[Cu(C₃H₄N₂)₂(OH)(H₂O)₂]⁺ in aqueous solution, square pyramidal, doublet, ligand bound by 2 ring N, protonated at ring N ×2; ligand, in any protonation state: imidazole by ωB97M-V/SMD//B3LYP-D4 with 12 explicit outer waters → total intrinsic atomic orbital charge on the outer waters 0.05 e
P-site-doped GaP (F-43m) with 3.9×10²⁰ Te atoms per cm³ (1.56% of that sublattice), periodic array of neutral dopants, at the undoped r2SCAN lattice, no spin-orbit coupling by r2SCAN meta-GGA (remark: not checked against measurements) → energy of the conduction valley at L relative to the band edge (undoped host) 0.184 eV, change on doping in the energy of the conduction valley at L relative to the band edge 0.016 eV, energy of the conduction valley at Γ relative to the band edge (undoped host) 0.486 eV, change on doping in the energy of the conduction valley at Γ relative to the band edge 0.013 eV
the aqueous cleavage of the Si-Si bond of SiH(OH)2-SiH3 (a cluster model of silicon) by HF with H3O⁺, 3 further explicit waters, etchant at 1 mol/L, its parts already together, associative path by ωB97M-V/SMD//B3LYP-D4 (remark: this method missed its lab check; in ωB97M-V/SMD it lies below a neighboring minimum, so is no barrier from that side) → Gibbs energy of the third transition state relative to the separated reactants (3 H transfers, 25 °C) 72.9 kJ/mol
wurtzite ZnO doped with 8.33% Be on the cation sites, (0001) film at 0% biaxial strain, one quasi-random Zn44Be4O48 cell, uniform polarization reversal through the layered hexagonal structure by r²SCAN+rVV10 (remark: this method missed its lab check; real films switch at far lower fields) → intrinsic coercive field from the path's steepest slope (forward) 30.5 MV/cm, intrinsic coercive field from the path's steepest slope (backward) 30.6 MV/cm
zinc-blende gallium monoarsenide (No. 216), Ta interstitial, charge +2, spin 3/2, about Td symmetry, nucleus: As with 4 Ga at 2.45 to 2.46 Å, 6.34 Å from the atom with the most spin, mean of 24 alike by HSE06 hybrid DFT → quadrupole coupling eQVzz/h of ⁷⁵As 7.25 MHz, field-gradient asymmetry η 0.83, net spin on the atom (in its Voronoi cell) 0.003 electrons, net p spin on the atom (in its PAW sphere) 0.002 electrons
InGaZnO₄ with an amorphous structure, O atom (of those within 4 Å) whose 1s level changes most at an O vacancy (charge +2) by r²SCAN ΔSCF (remark: not checked against measurements; a learned potential made the glass; some sites include a lasting rearrangement of the glass) → scatter (1σ) of the core-level O 1s binding-energy shift (over 71 sites) 0.38 eV
SiO₂/Si₀.₅Ge₀.₅(001) strained to Si, Si atom (bonded to 2 Si at 2.31 to 2.34 Å and 1 Ge at 2.44 Å; 0.0 Å from the defect's centre; 0.7 Å into the Si0.5Ge0.5 from the interface) at a Si dangling bond (backed by two Si and one Ge, a centre of the Pb family) (charge -1; 0.7 Å into the Si0.5Ge0.5 from the interface) in a stack by HSE06 ΔSCF (remark: atoms' shifts narrowly missed their lab check; one small model of the interface; the alloy is an ordered stand-in; the frozen core made Si's shifts 12% too large in test molecules) → core-level Si 2p binding-energy shift (relative to the same atom without the defect) -1.44 eV
(2×1) Si₀.₅Ge₀.₅(100) with one hydrogen atom chemisorbed on each atom of the surface dimers, etch step (*Ge)2(*SiH)Ge• + HBr(g) → (*Ge)2(*SiH)GeBr + H(g) (the dangling bond taking Br from HBr), 1.22 nm² cell by HSE06-D3(BJ)//r²SCAN+rVV10 with a CCSD(T) cluster correction (remark: this method missed its lab check on barriers; a lower path may exist; no saddle was found; one random arrangement of the alloy; semilocal DFT tends to lower or remove radicals' barriers) → activation barrier (from the adsorbed state) 0.75 eV
clean InP(110) slab, etch step *InCl + HCl(g) → *InCl-Cl + H (on 1 P), where Cl is shared with In (HCl splitting its H-Cl bond; once the site has reacted with 1 HCl), 1.47 nm² cell by RPBE//r²SCAN+rVV10 (remark: not checked against measurements; a higher saddle may lie on the way; the saddle covers only a later part of the step) → activation barrier (from the start of the path) 0.64 eV, transition-state energy (relative to the separated reactants) -0.33 eV
surface-hydroxylated m-HfO₂(1̄11) (2.3 OH_t and 2.3 OH_br per nm²), surface Hf atom (bonded to 7 O; 1.5 Å below the adsorbate-free surface's top heavy atom) beside intact adsorbed Ti(OMe)4, coverage 0.76 per nm² by r²SCAN+rVV10 (remark: a bond of the surface opens) → shortest bond length Hf-O 2.03 Å, longest bond length Hf-O 2.24 Å
wurtzite-type AlN with zinc substituted on 16.7% and titanium on 16.7% of the cation sites, (0001) film at -1% biaxial strain, one quasi-random Al32Zn8Ti8N48 cell, uniform polarization reversal through the layered hexagonal structure by HSE06 on r²SCAN+rVV10 geometries → calculated band gap (at the transition state) 1.64 eV
the aqueous cleavage of the In-O bond of In(OH)2(H2O)-OSn(OH)3 (a cluster model of an oxide of In, Ga, Zn or Sn, such as IGZO or ITO) by HCl, 3 further explicit waters, etchant at 1 mol/L, its parts already together, a path on which the metal first binds the new group by PBE0-D3(BJ)/SMD//B3LYP-D4 (remark: this method missed its lab check; includes the metal's uptake of water; the metal may hold too few waters; forms with a further bridge, which can be much lower, were left out) → Gibbs energy of the product complex relative to the separated reactants (25 °C) -109.6 kJ/mol
reaction Rh(Me-amd)(CO)2* → Rh(Me-amd)(CO)* + CO* on Rh(111) precovered with 23.5 B per nm², 1.57 nm² cell, Me-amd: N,N'-dimethylacetamidinate by harmonic transition-state theory on rev-vdW-DF2 (remark: this method missed its lab check on clean surfaces' barriers; the surface itself rearranges; an adsorbed state may be short-lived; the layer has a lower arrangement that the search missed; the search may have missed a lower arrangement of the layer; may be too fast, as any rise to the separated fragments isn't counted) → log10 of the forward rate constant in s⁻¹ (200 °C) 2.1, log10 of the forward rate constant in s⁻¹ (300 °C) 4.6, log10 of the forward rate constant in s⁻¹ (400 °C) 6.4
dissociation step AlH(CH₃)₂(ad) → AlH(CH₃)(ad) + CH₃(ad) on Al/Ir-terminated IrAl(110) precovered with 15.6 × 10¹⁴ Ir atoms/cm², 1.02 nm² cell by harmonic transition-state theory on optB88-vdW//rev-vdW-DF2 (remark: the same calculation in rev-vdW-DF2 missed its lab check on clean surfaces' barriers; a bond is so stretched that an adsorbate may be little more than its pieces; a pose with a barely broken bond is lower; an adsorbed state may be short-lived; it may split as it lands; further bonds break past the saddle) → log10 of the forward rate constant in s⁻¹ (200 °C) 8.7, log10 of the forward rate constant in s⁻¹ (300 °C) 9.4, log10 of the forward rate constant in s⁻¹ (400 °C) 9.9
gaseous InFCl2, name: dichlorofluoroindium by binary-encounter-Bethe (BEB) theory on G0W0 levels//ωB97X-D3(BJ) (remark: not checked against measurements) → total electron-impact ionization cross section at 200 eV 9.27 Å², total electron-impact ionization cross section at 500 eV 5.73 Å², total electron-impact ionization cross section at 1000 eV 3.56 Å²
In-Zn-O in the amorphous phase (In:Zn at. ratio 1:2), O atom (bonded to 4 Zn; 3.55 Å from the defect) at interstitial H (charge -1; as a hydroxyl; nearest metals Zn at 2.5 Å, Zn at 2.7 Å, In at 2.8 Å, Zn at 2.8 Å and In at 3.1 Å) by HSE06 on r²SCAN geometries (remark: such values missed their lab check; a learned potential made the glass; it may ionize in a larger cell; metals trap two of the electrons, and in HSE06 such forms are almost never as stable as charge +1; includes a lasting rearrangement of the glass) → quadrupole coupling C_Q of ¹⁷O -1.75 MHz
amorphous In-Ga-Zn-O (In:Ga:Zn = 1:3:2), O atom (bonded to 1 In and 3 Zn; to 1 In and 2 Zn without the defect; 2.77 Å from the defect) at interstitial H (charge -1; as H on metal; nearest metals Ga at 1.8 Å, Zn at 1.8 Å, Zn at 2.8 Å, In at 2.9 Å and Ga at 3.1 Å) by r2SCAN meta-GGA (remark: such values missed their lab check; a learned potential made the glass; usually not the lowest form at this charge) → quadrupole coupling C_Q of ¹⁷O -2.79 MHz, field-gradient asymmetry η 0.74
bixbyite diindium trioxide (No. 206), Cd dopant on an In site, C2-symmetric In site, charge -1, no free-carrier scattering, 1e20 defects/cm³ by r²SCAN + T-matrix and Boltzmann transport (remark: this method missed its lab check on dopants that give free carriers) → lattice thermal conductivity at 300 K (with only the defect's mass change) 13.4 W/(m K)
rutile tin(IV) oxide (No. 136), Zn dopant on a Sn site, charge +1, spin 3/2, about Cs symmetry by HSE06 hybrid DFT (remark: a lower, rearranged state exists) → net spin on all the O atoms 3.05 electrons, net spin on all the Sn atoms -0.04 electrons, net spin on all the Zn atoms 0.00 electrons
Si dangling bond with three Si back-bonds in the near-interface region of Si(001) covered by HfSiO₄, 0.5 Å into the Si from interface 2, the lower (001) face of Si against HfSiO4, total charge 0, reaction: Si• + HF → Si-F + H by RPBE + transition-state theory with a kT/h prefactor (remark: one path at one site in one model; the released atom ends up bonded, not free; not checked against measurements) → log10 of the zero-point-corrected forward rate per second (at 125 °C) 0.9, log10 of the zero-point-corrected forward rate per second (at 400 °C) 6.0, log10 of the zero-point-corrected reverse rate per second (at 125 °C) -4.6, log10 of the zero-point-corrected reverse rate per second (at 400 °C) 2.8
amorphous In-Ga-Zn oxide (In:Ga:Zn = 5:1:6), O atom (bonded to 2 In and 2 Zn; 3.17 Å from the defect) at an O vacancy holding one H (charge +1; as H on metal; the missing O was bonded to 2 In and 2 Zn; nearest metals Zn at 1.7 Å, In at 2.0 Å, In at 2.6 Å, Zn at 2.8 Å and Zn at 3.0 Å) by HSE06 on r²SCAN geometries (remark: such values missed their lab check; a learned potential made the glass) → quadrupole coupling C_Q of ¹⁷O -2.09 MHz
monoclinic zirconium(IV) oxide (No. 14), complex of a Mg dopant on a Zr site and a N dopant on an O site, charge 0, spin 1/2, on the O site with 3 Zr at a mean 2.09 Å, about C1 symmetry, nucleus: O with 3 Zr at 2.15 to 2.22 Å and 1 Mg at 2.28 Å, 2.68 Å from the atom with the most spin by PBEsol on HSE06 geometries → isotropic ¹⁷O hyperfine coupling a -6.50 MHz, axial ¹⁷O hyperfine coupling b (A∥ = a + 2b) -3.71 MHz, net spin on the atom (in its Voronoi cell) 0.023 electrons
wurtzite AlN (P63mc), Ga on Al's site next to O on N's site, charge 0, spin 1/2, about Cs symmetry, nucleus: Al with 4 N at 1.87 to 1.90 Å, 3.09 Å from the atom with the most spin, mean of 2 alike by r²SCAN on HSE06 geometries (remark: this charge is never the stable one; the isotropic part lacks core polarization) → isotropic ²⁷Al hyperfine coupling a 19.4 MHz, axial ²⁷Al hyperfine coupling b (A∥ = a + 2b) 1.04 MHz
oxygen interstitial near the heterointerface of an amorphous HfO₂ film on amorphous InGaZnO₄, 1.1 Å into the amorphous InGaZnO4 from interface 1, bonded to 1 Hf + 1 O + 1 Zn at charge +2, bonded to 2 In + 1 Zn at charge -2 by TASK (remark: one site in one model; includes a wider rearrangement of the stack; the defect moves or rebonds away from this site; not converged with the cell's size; the same calculation in HSE06 missed its lab check) → effective correlation energy U (charge +1) -0.17 eV, effective correlation energy U (charge 0) 0.53 eV, effective correlation energy U (charge -1) 0.15 eV